Simulation summary

Formula  System  Method  Total intrinsic atomic orbital charge on the outer waters [e]
aqueous [Ir(C3H4N2)(H2O)5]³⁺ ion  octahedral, singlet, ligand bound by 1 ring N, protonated at ring N; ligand, in any protonation state: pyrazole  ωB97M-V/SMD//B3LYP-D4 with 12 explicit outer waters  0.84
[Sr(C4H4O6)(OH)(H2O)5]⁻ anion in water  dodecahedral, singlet, ligand bound by 2 carboxyl O, protonated at alcohol O ×2; ligand, in any protonation state: L-tartrate  ωB97M-V/SMD//B3LYP-D4 with 12 explicit outer waters  -0.32
aqueous [Pb(C3H3O4)(H2O)3]⁺  seesaw, singlet, ligand bound by 1 carboxyl O, protonated at carboxyl O; ligand, in any protonation state: malonate  ωB97M-V/SMD//B3LYP-D4 with 12 explicit outer waters  0.18
[Sb(O2)(OH)5]2- in aqueous media  octahedral, singlet, ligand bound by 1 O; ligand, in any protonation state: peroxide  ωB97M-V/SMD//B3LYP-D4 with 12 explicit outer waters  -0.63
water-solvated [La(C2O4)(OH)(H2O)5] complex  dodecahedral, singlet, ligand bound by 2 carboxyl O; ligand, in any protonation state: oxalate  ωB97M-V/SMD//B3LYP-D4 with 12 explicit outer waters  0.00
[Ce(C3H2O4)2(H2O)4]⁻ anion in water  square antiprismatic, doublet, ligand bound by 4 carboxyl O; ligand, in any protonation state: malonate  ωB97M-V/SMD//B3LYP-D4 with 12 explicit outer waters  -0.31
[Cu(C2H2N3)(C2H3N3)(H2O)3]⁺ dissolved in water  square pyramidal, doublet, ligand bound by 2 ring N, protonated at ring N; ligand, in any protonation state: 1,2,4-triazole  ωB97M-V/SMD//B3LYP-D4 with 12 explicit outer waters  0.26
aqueous [Ir(C2H8N2)(H2O)4]³⁺ ion  octahedral, singlet, ligand bound by 2 amine N; ligand, in any protonation state: ethylenediamine  ωB97M-V/SMD//B3LYP-D4 with 12 explicit outer waters  0.75
aqueous [Sc(C5H7O2)(OH)(H2O)3]⁺  octahedral, singlet, ligand bound by 2 carbonyl O; ligand, in any protonation state: acetylacetonate  ωB97M-V/SMD//B3LYP-D4 with 12 explicit outer waters  0.28
[Zr(C6H5O7)(H2O)5]⁺ dissolved in water  square antiprismatic, singlet, ligand bound by 1 alcohol O and 2 carboxyl O, protonated at carboxyl O; ligand, in any protonation state: citrate  ωB97M-V/SMD//B3LYP-D4 with 12 explicit outer waters  0.40
aqueous [Fe(C2H8N2)3]³⁺ ion  octahedral, doublet, ligand bound by 6 amine N; ligand, in any protonation state: ethylenediamine  ωB97M-V/SMD//B3LYP-D4 with 12 explicit outer waters  0.31
[Pb(SO4)(OH)(H2O)3]⁻ anion in water  square pyramidal, singlet, ligand bound by 1 sulfuryl O; ligand, in any protonation state: sulfate  ωB97M-V/SMD//B3LYP-D4 with 12 explicit outer waters  -0.36
[MoOF(OH)3(H2O)]⁻ anion in water  octahedral, doublet  ωB97M-V/SMD//B3LYP-D4 with 12 explicit outer waters  -0.13
[Ru(C2H8N2)(OH)(H2O)3]⁺ dissolved in water  octahedral, singlet, ligand bound by 2 amine N; ligand, in any protonation state: ethylenediamine  ωB97M-V/SMD//B3LYP-D4 with 12 explicit outer waters  0.00
water-solvated [RuO3(C2H5NO2)(H2O)] complex  trigonal bipyramidal, triplet, ligand bound by 1 amine N, protonated at carboxyl O; ligand, in any protonation state: glycinate  ωB97M-V/SMD//B3LYP-D4 with 12 explicit outer waters  0.09
water-solvated [Ge(C6H4O2)(H2O)] complex  trigonal pyramidal, singlet, ligand bound by 2 phenolic O; ligand, in any protonation state: catecholate  ωB97M-V/SMD//B3LYP-D4 with 12 explicit outer waters  0.03
[Ni(C2H4NO2)3]⁻ anion in water  octahedral, triplet, ligand bound by 3 amine N and 3 carboxyl O; ligand, in any protonation state: glycinate  ωB97M-V/SMD//B3LYP-D4 with 12 explicit outer waters  -0.52
water-solvated [Ru(H2PO4)(OH)3(H2O)2] complex  octahedral, triplet, ligand bound by 1 phosphoryl O, protonated at phosphoryl O ×2; ligand, in any protonation state: phosphate  ωB97M-V/SMD//B3LYP-D4 with 12 explicit outer waters  0.21
water-solvated [Pt(C5H7O2)(OH)3(H2O)2] complex  octahedral, singlet, ligand bound by 1 C; ligand, in any protonation state: acetylacetonate  ωB97M-V/SMD//B3LYP-D4 with 12 explicit outer waters  -0.11
[Mn(C6H4O2)(OH)(H2O)3]⁻ anion in water  octahedral, sextet, ligand bound by 2 phenolic O; ligand, in any protonation state: catecholate  ωB97M-V/SMD//B3LYP-D4 with 12 explicit outer waters  -0.43
[Pb(C3H4N2)2(H2O)2]²⁺(aq)  seesaw, singlet, ligand bound by 2 ring N, protonated at ring N ×2; ligand, in any protonation state: imidazole  ωB97M-V/SMD//B3LYP-D4 with 12 explicit outer waters  0.34
water-solvated [Mn(C2H4NO2)(OH)(H2O)3] complex  octahedral, sextet, ligand bound by 1 amine N and 1 carboxyl O; ligand, in any protonation state: glycinate  ωB97M-V/SMD//B3LYP-D4 with 12 explicit outer waters  -0.17